Simulation summary

Q: What does DFT-LDA give for MoTaS<sub>2</sub>Te<sub>2</sub> (P-6m2)?
A: The average DOS within approximately ±0.4 eV of the Fermi level is 0.525 states/eV per atom.

Task: estimate the r²SCAN result for AlIn2GaTe3Se (Immm).
Answer: average DOS within approximately ±0.4 eV of the Fermi level 0.362 states/eV per atom

Q: What does GGA-PBE give for Ge-site As in Si<sub>2</sub>CGe (P-4m2) (1 in 8)?
A: The average DOS within approximately ±0.4 eV of the Fermi level is 0.166 states/eV per atom.

Q: What does GGA-PBE give for Cd<sub>4</sub>HfSrSb<sub>4</sub> (P2/m)?
A: The average DOS within approximately ±0.4 eV of the Fermi level is 0.376 states/eV per atom.

Task: estimate the revPBE result for Ti-site Hf (next to 3 S and 3 Se) in Ti<sub>3</sub>SeS<sub>2</sub> (P-6m2) (1 in 12).
Answer: average DOS within approximately ±0.4 eV of the Fermi level 0.353 states/eV per atom

Task: estimate the rSCAN result for a neutral vacant Fe site in ferric oxide (R-3c) (40-atom cell).
Answer: average DOS within approximately ±0.4 eV of the Fermi level 0.529 states/eV per atom, spin polarization near E<sub>F</sub> -25.76 %, total spin moment m<sub>s</sub> of the cell 39.01 μB and maximum site-projected spin moment 3.696 μB

Q: What does r2SCAN+rVV10 give for P-site Te (site 1 of 3) in Cu<sub>6</sub>Ca<sub>2</sub>P<sub>5</sub> (I4/mmm) (20% Te)?
A: The average DOS within approximately ±0.4 eV of the Fermi level is 0.290 states/eV per atom.

Q: What does r²SCAN give for Ti<sub>2</sub>ZrN<sub>3</sub> (P-3m1)?
A: The average DOS within approximately ±0.4 eV of the Fermi level is 0.375 states/eV per atom.

Task: estimate the TPSS result for InCdNb<sub>6</sub> (Pm-3).
Answer: average DOS within approximately ±0.4 eV of the Fermi level 1.349 states/eV per atom

Task: estimate the GGA-PBE result for a substitutional Mn impurity in β-cobalt (12.5% Mn).
Answer: average DOS within approximately ±0.4 eV of the Fermi level 1.296 states/eV per atom, spin polarization near E<sub>F</sub> -38.77 %, total spin moment m<sub>s</sub> of the cell 13.97 μB and maximum site-projected spin moment 2.694 μB

Task: estimate the r²SCAN result for chromium(III) selenide (R-3) (remark: doubtful: the average over energy may be far from the value at the Fermi level itself, and can even change the other way).
Answer: average DOS within approximately ±0.4 eV of the Fermi level 0.107 states/eV per atom

Q: What does GGA-PBE give for P substituting for Se (next to 3 Pt) in SnPtSe4 (P-3m1) (1 in 16)?
A: The average DOS within approximately ±0.4 eV of the Fermi level is 0.252 states/eV per atom.

Task: estimate the GGA-PBEsol result for Zr2TiN3 (P-3m1).
Answer: average DOS within approximately ±0.4 eV of the Fermi level 0.348 states/eV per atom

Task: estimate the r²SCAN result for CrMo (Pm-3m) (remark: doubtful).
Answer: average DOS within approximately ±0.4 eV of the Fermi level 0.607 states/eV per atom, direction-averaged Drude plasma frequency 5.487 eV and bulk resistivity × MFP, directional mean 11.16 10⁻¹⁶ Ω m²

Q: What does GGA-PBEsol give for neutral interstitial H in germanium-I (32-atom cell)?
A: The average DOS within approximately ±0.4 eV of the Fermi level is 0.131 states/eV per atom.

Q: What does AM05 give for the neutral Sn self-interstitial in ordered Ge<sub>0.75</sub>Sn<sub>0.25</sub> (P3m1) (32-atom cell)?
A: The average DOS within approximately ±0.4 eV of the Fermi level is 0.214 states/eV per atom.

Task: estimate the r2SCAN+D3(BJ) result for Hf-site Ta (site 3 of 4) in Hf<sub>4</sub>S<sub>2</sub>Se<sub>3</sub>Te<sub>3</sub> (P3m1) (1 in 12) (remark: doubtful).
Answer: average DOS within approximately ±0.4 eV of the Fermi level 0.191 states/eV per atom

Task: estimate the MS2 result for Sn2Si (Imma).
Answer: average DOS within approximately ±0.4 eV of the Fermi level 0.089 states/eV per atom

Task: estimate the r²SCAN result for Mo<sub>2</sub>W<sub>2</sub>TaN<sub>5</sub> (P-6m2).
Answer: average DOS within approximately ±0.4 eV of the Fermi level 0.480 states/eV per atom

Q: What does BLYP give for Si<sub>5</sub>C (I-4m2)?
A: The average DOS within approximately ±0.4 eV of the Fermi level is 0.054 states/eV per atom.

Q: What does GGA-PBEsol give for a neutral vacant Ti site in AlNbTiC (P-6m2) (under +0.5% of biaxial strain in the (0001) plane, 32-atom cell)?
A: The average DOS within approximately ±0.4 eV of the Fermi level is 0.384 states/eV per atom.

Task: estimate the vdW-DF result for B2 nickel monoaluminide (Pm-3m).
Answer: average DOS within approximately ±0.4 eV of the Fermi level 0.468 states/eV per atom

Q: What does GGA-PBEsol give for P-site Te in cementite-type Pd<sub>3</sub>P (1 in 8)?
A: The average DOS within approximately ±0.4 eV of the Fermi level is 0.386 states/eV per atom.

Task: estimate the GGA-PBE result for neutral antisite Pb on the Si sublattice in Pb<sub>2</sub>SnSiGe<sub>4</sub> (Amm2) (32-atom cell).
Answer: average DOS within approximately ±0.4 eV of the Fermi level 0.154 states/eV per atom